First-principles data

With SCAN+rVV10, we obtain for Sc3InN4 (space group Pmmm) (-1.2% biaxial strain in the (010) plane) an E_strained − E_unstrained of 5.611 meV per atom and a half-trace of the in-plane stress tensor (compression negative) of -5.919 GPa. With PET-MAD-S 1.6 (machine-learned potential), we obtain for rhombohedral Cd4SSeTe2 (space group R3m, #160) ((0001) biaxial strain, ε = -0.5%) an E_strained − E_unstrained of 0.375 meV per atom and a half-trace of the in-plane stress tensor (compression negative) of -0.387 GPa. Calculations on tetragonal zirconium oxide (space group P42/nmc, #137) (ε_[001] = -1%, uniaxial) with r²SCAN yield an E_strained − E_unstrained of 1.043 meV per atom and an axial stress under uniaxial loading (tensile positive) of -3.000 GPa. With GFN1-xTB (tight binding), we obtain for rhombohedral InAl3P2As2 (space group R3m, #160) ((0001) biaxial strain, ε = -1%) an E_strained − E_unstrained of 1.863 meV per atom and a half-trace of the in-plane stress tensor (compression negative) of -1.321 GPa. Calculations on zincblende indium(III) nitride ((001) biaxial strain, ε = +1.2%) with GFN1-xTB (tight binding) yield an E_strained − E_unstrained of 1.644 meV per atom and a half-trace of the in-plane stress tensor (compression negative) of 1.247 GPa. Calculations on Zr3Sc3Ru2Pd4 (space group I4/mmm) (+0.8% biaxial strain in the (110) plane) with SevenNet-l3i5 (machine-learned potential) yield an E_strained − E_unstrained of 0.589 meV per atom and a half-trace of the in-plane stress tensor (compression negative) of 0.641 GPa. With PBEsol, we obtain for rhombohedral ScInN2 (space group R-3m, #166) ((0001) in-plane biaxial strain of +2.4%, no out-of-plane cell relaxation) an E_strained − E_unstrained of 19.81 meV per atom and a half-trace of the in-plane stress tensor (compression negative) of 10.67 GPa. With PBEsol, we obtain for FrTl2NbS4 (space group I-42m) (+1.6% uniaxial strain along [110]) an E_strained − E_unstrained of 0.021 meV per atom and an axial stress under uniaxial loading (tensile positive) of 0.020 GPa. With r²SCAN, we obtain for trigonal RbCaSbI6 (space group P312, #149) ((0001) in-plane biaxial strain of +1.5%, no out-of-plane cell relaxation) an E_strained − E_unstrained of 2.068 meV per atom and a half-trace of the in-plane stress tensor (compression negative) of 0.440 GPa. With r²SCAN, we obtain for tetragonal WMoPt4 (space group P4/mmm, #123) (ε_[001] = +1.6%, uniaxial) (remark: doubtful) an E_strained − E_unstrained of 3.570 meV per atom. With vdW-DF-cx, we obtain for tetragonal magnesium boron nitride (space group P4/mmm, #123) ((001) biaxial strain, ε = -1.5%) an E_strained − E_unstrained of 4.569 meV per atom and a half-trace of the in-plane stress tensor (compression negative) of -4.560 GPa. With r²SCAN, we obtain for tetragonal BeMgZn2S4 (space group P-42m, #111) ((100) biaxial strain, ε = -1.5%) an E_strained − E_unstrained of 2.718 meV per atom and a half-trace of the in-plane stress tensor (compression negative) of -1.564 GPa. With PET-MAD-S 1.6 (machine-learned potential), we obtain for hexagonal BaCdOPo (space group P63mc, #186) ((10-10) biaxial strain, ε = +0.75%) an E_strained − E_unstrained of 0.675 meV per atom and a half-trace of the in-plane stress tensor (compression negative) of 0.491 GPa. Calculations on rhombohedral Pb3SnO6 (space group R-3, #148) (ε_[11-20] = +1%, uniaxial) with r²SCAN yield an E_strained − E_unstrained of 0.611 meV per atom and an axial stress under uniaxial loading (tensile positive) of 1.377 GPa. With r²SCAN, we obtain for tetragonal Sr2AlO3H (space group I4mm, #107) ((110) biaxial strain, ε = +1.5%) an E_strained − E_unstrained of 4.249 meV per atom and a half-trace of the in-plane stress tensor (compression negative) of 3.388 GPa. With PET-OMAD-S (machine-learned potential), we obtain for 15R-ZnS (space group R3m) (+0.8% biaxial strain in the (0001) plane) an E_strained − E_unstrained of 1.161 meV per atom and a half-trace of the in-plane stress tensor (compression negative) of 1.188 GPa. Calculations on CaBi2SnO6 (space group R3) (+0.5% uniaxial strain along [11-20]) with PBEsol yield an E_strained − E_unstrained of 0.090 meV per atom and an axial stress under uniaxial loading (tensile positive) of 0.394 GPa. With MACE-MPA-0 (machine-learned potential), we obtain for cubic Mn2CoAl (space group F-43m, #216) (ε_[001] = -0.5%, uniaxial) an E_strained − E_unstrained of 0.101 meV per atom and an axial stress under uniaxial loading (tensile positive) of -0.564 GPa. With LDA, we obtain for trigonal TaNbSi2C4 (space group P3m1, #156) ((10-10) in-plane biaxial strain of -4.5%, no out-of-plane cell relaxation) an E_strained − E_unstrained of 86.25 meV per atom and a half-trace of the in-plane stress tensor (compression negative) of -28.10 GPa. Calculations on orthorhombic Ge2N2O (space group Cmc21, #36) (ε_[010] = +2%, uniaxial) with r²SCAN yield an E_strained − E_unstrained of 2.626 meV per atom and an axial stress under uniaxial loading (tensile positive) of 3.234 GPa. Calculations on hexagonal KAgF2 (space group P63/mmc, #194) ((11-20) biaxial strain, ε = +3%) with vdW-DF-cx yield an E_strained − E_unstrained of 5.524 meV per atom and a half-trace of the in-plane stress tensor (compression negative) of 1.799 GPa. With SevenNet-l3i5 (machine-learned potential), we obtain for tetragonal FeRh3Al2 (space group P4/mmm, #123) (ε_[100] = +1.5%, uniaxial) an E_strained − E_unstrained of 0.594 meV per atom and an axial stress under uniaxial loading (tensile positive) of 0.946 GPa. Calculations on orthorhombic Cs2H2FCl3 (space group Fmm2, #42) (ε_[100] = +2.4%, uniaxial) with AM05 yield an E_strained − E_unstrained of 0.633 meV per atom and an axial stress under uniaxial loading (tensile positive) of 0.343 GPa. With r²SCAN, we obtain for rhombohedral magnesium nitride (space group R-3c, #167) (ε_[0001] = -1%, uniaxial) an E_strained − E_unstrained of 0.745 meV per atom and an axial stress under uniaxial loading (tensile positive) of -1.901 GPa. Calculations on trigonal ZrSn2S3Se3 (space group P3m1, #156) (+1.5% [11-20] uniaxial strain, lateral dimensions fixed) with rVV10 yield an E_strained − E_unstrained of 1.837 meV per atom and an axial stress under uniaxial loading (tensile positive) of 1.536 GPa. Calculations on In2Al2P3Sb (space group R3m) (+2% biaxial strain in the (11-20) plane) with LDA yield an E_strained − E_unstrained of 8.192 meV per atom and a half-trace of the in-plane stress tensor (compression negative) of 2.688 GPa. With HSE06, we obtain for In2Ga3As4Sb (space group R3m) (+2% biaxial strain in the (0001) plane) an E_strained − E_unstrained of 8.096 meV per atom and a half-trace of the in-plane stress tensor (compression negative) of 2.384 GPa. With PET-MAD-S 1.6 (machine-learned potential), we obtain for fluorite cadmium(II) fluoride (-2.25% [111] uniaxial strain, lateral dimensions fixed) an E_strained − E_unstrained of 3.276 meV per atom and an axial stress under uniaxial loading (tensile positive) of -3.680 GPa. With PET-OMat-S (machine-learned potential), we obtain for trigonal Ca2YS3 (space group P-3m1, #164) (ε_[0001] = +3%, uniaxial) an E_strained − E_unstrained of 5.577 meV per atom and an axial stress under uniaxial loading (tensile positive) of 2.648 GPa. Calculations on Ta2O5 (space group Pmmn) (+3% uniaxial strain along [010]) with PET-OMAD-S (machine-learned potential) (remark: doubtful) yield an E_strained − E_unstrained of 9.226 meV per atom and an axial stress under uniaxial loading (tensile positive) of 7.095 GPa. Calculations on orthorhombic BaSrO4 (space group Cmmm, #65) ((100) in-plane biaxial strain of +1%, no out-of-plane cell relaxation) with LDA yield an E_strained − E_unstrained of 1.984 meV per atom and a half-trace of the in-plane stress tensor (compression negative) of 2.142 GPa. Calculations on clausthalite (lead(II) selenide) ([001], [110] shear strain component = +3.6%) with LDA yield an E_strained − E_unstrained of 2.247 meV per atom and a shear stress τ of 0.739 GPa.